| Crystal | Symmetry | Theory | Calculated E_gap [eV] |
|---|---|---|---|
| Br₆Cs₂SnSr | I4/m | r2SCAN+rVV10 | 3.53 |